Simulation summary

compound	case	theory	remark	log10 of the first-order rate constant in s⁻¹ for barrier crossing from the adsorbed state at 300 °C	log10 of the first-order rate constant in s⁻¹ for barrier crossing from the adsorbed state at 400 °C
α-cristobalite SiO2(101) surface with 4.9 single silanol groups/nm²	reaction Zn-O-H* + InMe3 → Zn-O-InMe2* + CH4 (next cycle's ligand exchange; following O-H* + ZnMe2 → O-ZnMe* + CH4 and then O-ZnMe* + H2O → O-Zn(OH)* + CH4; the grafted Zn is bonded to one O and one OH of the surface), lateral cell size 1.63 nm²	transition-state theory on rev-vdW-DF2//r2SCAN+rVV10	r2SCAN+rVV10 missed its lab check on barriers; a lower path may exist	7.1	8.0
NH2/NH-terminated β-Si3N4(0001) (6.0 and 6.0 nm⁻², respectively)	reaction N-Ta(NtBu)(NEt2)2* + N2H4 → N-Ta(NtBu)(NEt2)(NHNH2)* + HNEt2 (co-reactant's ligand exchange; following N-H* + Ta(NtBu)(NEt2)3 → N-Ta(NtBu)(NEt2)2* + HNEt2; the grafted Ta is bonded to one NH of the surface), lateral cell size 1.50 nm²	transition-state theory on r2SCAN+rVV10	this method missed its lab check on barriers; a higher saddle may lie on the way	4.0	5.1